Relaxed structures from a DFT study of Be (P63/mmc); in shear on (0001) along [1-100]

They can include metastable forms, forms that only their symmetry keeps from distorting, and reference structures, such as a clean host or a free molecule. Many lattices were held, and may come from another functional.

The crystal (Be), relaxed in r2SCAN with its shear strain held at 1.4% and its other strains free:
{"group": "C2/m", "cell": {"a": 3.919, "b": 2.263, "c": 3.571, "beta": 90.8}, "sites": [["Be", "4i", 0.1668, 0.5, 0.25]]}

The crystal (Be), relaxed in r2SCAN with its shear strain held at 3.5% and its other strains free:
{"group": "C2/m", "cell": {"a": 3.915, "b": 2.264, "c": 3.576, "beta": 92.0}, "sites": [["Be", "4i", 0.1674, 0.5, 0.25]]}

The crystal (Be), relaxed in r2SCAN with its shear strain held at 7% and its other strains free:
{"group": "C2/m", "cell": {"a": 3.904, "b": 2.266, "c": 3.594, "beta": 93.99}, "sites": [["Be", "4i", 0.1691, 0.5, 0.2498]]}

The crystal (Be), relaxed in r2SCAN with its shear strain held at 10.5% and its other strains free:
{"group": "C2/m", "cell": {"a": 3.884, "b": 2.27, "c": 3.622, "beta": 95.94}, "sites": [["Be", "4i", 0.1727, 0.5, 0.7493]]}

The crystal (Be), relaxed in r2SCAN with its shear strain held at 12.25% and its other strains free:
{"group": "C2/m", "cell": {"a": 3.87, "b": 2.275, "c": 3.638, "beta": 96.9}, "sites": [["Be", "4i", 0.1765, 0.5, 0.2485]]}

The crystal (Be), relaxed in r2SCAN with its shear strain held at 17.5% and its other strains free:
{"group": "C2/m", "cell": {"a": 3.816, "b": 2.294, "c": 3.69, "beta": 99.75}, "sites": [["Be", "4i", 0.1996, 0.5, 0.2446]]}

The crystal (Be), relaxed in r2SCAN with its shear strain held at 15.75% and its other strains free:
{"group": "C2/m", "cell": {"a": 3.838, "b": 2.285, "c": 3.673, "beta": 98.8}, "sites": [["Be", "4i", 0.188, 0.5, 0.2461]]}

The crystal (Be), relaxed in r2SCAN with its shear strain held at 14.87% and its other strains free:
{"group": "C2/m", "cell": {"a": 3.847, "b": 2.282, "c": 3.665, "beta": 98.33}, "sites": [["Be", "4i", 0.184, 0.5, 0.2469]]}

The crystal (Be), relaxed in r2SCAN with its shear strain held at 14% and its other strains free:
{"group": "C2/m", "cell": {"a": 3.855, "b": 2.279, "c": 3.656, "beta": 97.86}, "sites": [["Be", "4i", 0.181, 0.5, 0.2475]]}

The crystal (Be), relaxed in PBEsol with its shear strain held at 1.4% and its other strains free:
{"group": "C2/m", "cell": {"a": 3.91, "b": 2.258, "c": 3.561, "beta": 90.8}, "sites": [["Be", "4i", 0.1668, 0.5, 0.25]]}

The crystal (Be), relaxed in PBEsol with its shear strain held at 3.5% and its other strains free:
{"group": "C2/m", "cell": {"a": 3.906, "b": 2.259, "c": 3.566, "beta": 92.0}, "sites": [["Be", "4i", 0.1674, 0.5, 0.25]]}

The crystal (Be), relaxed in PBEsol with its shear strain held at 7% and its other strains free:
{"group": "C2/m", "cell": {"a": 3.895, "b": 2.26, "c": 3.585, "beta": 93.99}, "sites": [["Be", "4i", 0.169, 0.5, 0.2498]]}

The crystal (Be), relaxed in PBEsol with its shear strain held at 10.5% and its other strains free:
{"group": "C2/m", "cell": {"a": 3.876, "b": 2.264, "c": 3.613, "beta": 95.94}, "sites": [["Be", "4i", 0.1725, 0.5, 0.2493]]}

The crystal (Be), relaxed in PBEsol with its shear strain held at 12.25% and its other strains free:
{"group": "C2/m", "cell": {"a": 3.862, "b": 2.268, "c": 3.629, "beta": 96.9}, "sites": [["Be", "4i", 0.176, 0.5, 0.2485]]}

The crystal (Be), relaxed in PBEsol with its shear strain held at 17.5% and its other strains free:
{"group": "C2/m", "cell": {"a": 3.808, "b": 2.285, "c": 3.683, "beta": 99.74}, "sites": [["Be", "4i", 0.198, 0.5, 0.2444]]}

The crystal (Be), relaxed in PBEsol with its shear strain held at 15.75% and its other strains free:
{"group": "C2/m", "cell": {"a": 3.83, "b": 2.277, "c": 3.666, "beta": 98.8}, "sites": [["Be", "4i", 0.1869, 0.5, 0.2461]]}

The crystal (Be), relaxed in PBEsol with its shear strain held at 14.87% and its other strains free:
{"group": "C2/m", "cell": {"a": 3.839, "b": 2.274, "c": 3.657, "beta": 98.32}, "sites": [["Be", "4i", 0.183, 0.5, 0.2469]]}

The crystal (Be), relaxed in PBEsol with its shear strain held at 14% and its other strains free:
{"group": "C2/m", "cell": {"a": 3.847, "b": 2.272, "c": 3.647, "beta": 97.85}, "sites": [["Be", "4i", 0.1802, 0.5, 0.2476]]}

The crystal (Be), relaxed in RPBE with its shear strain held at 1.4% and its other strains free:
{"group": "C2/m", "cell": {"a": 3.954, "b": 2.284, "c": 3.595, "beta": 90.8}, "sites": [["Be", "4i", 0.1668, 0.5, 0.25]]}

The crystal (Be), relaxed in RPBE with its shear strain held at 3.5% and its other strains free:
{"group": "C2/m", "cell": {"a": 3.951, "b": 2.284, "c": 3.601, "beta": 92.0}, "sites": [["Be", "4i", 0.1673, 0.5, 0.25]]}

The crystal (Be), relaxed in RPBE with its shear strain held at 7% and its other strains free:
{"group": "C2/m", "cell": {"a": 3.939, "b": 2.286, "c": 3.619, "beta": 93.99}, "sites": [["Be", "4i", 0.1689, 0.5, 0.2498]]}

The crystal (Be), relaxed in RPBE with its shear strain held at 10.5% and its other strains free:
{"group": "C2/m", "cell": {"a": 3.92, "b": 2.289, "c": 3.648, "beta": 95.94}, "sites": [["Be", "4i", 0.1723, 0.5, 0.2493]]}

The crystal (Be), relaxed in RPBE with its shear strain held at 17.5% and its other strains free:
{"group": "C2/m", "cell": {"a": 3.866, "b": 2.305, "c": 3.72, "beta": 99.74}, "sites": [["Be", "4i", 0.1963, 0.5, 0.2444]]}

The crystal (Be), relaxed in RPBE with its shear strain held at 12.25% and its other strains free:
{"group": "C2/m", "cell": {"a": 3.908, "b": 2.293, "c": 3.664, "beta": 96.9}, "sites": [["Be", "4i", 0.1758, 0.5, 0.2485]]}

The crystal (Be), relaxed in RPBE with its shear strain held at 15.75% and its other strains free:
{"group": "C2/m", "cell": {"a": 3.881, "b": 2.3, "c": 3.701, "beta": 98.8}, "sites": [["Be", "4i", 0.1864, 0.5, 0.2461]]}

The crystal (Be), relaxed in RPBE with its shear strain held at 14.87% and its other strains free:
{"group": "C2/m", "cell": {"a": 3.888, "b": 2.298, "c": 3.692, "beta": 98.32}, "sites": [["Be", "4i", 0.1827, 0.5, 0.2469]]}

The crystal (Be), relaxed in RPBE with its shear strain held at 14% and its other strains free:
{"group": "C2/m", "cell": {"a": 3.895, "b": 2.296, "c": 3.683, "beta": 97.85}, "sites": [["Be", "4i", 0.18, 0.5, 0.2475]]}
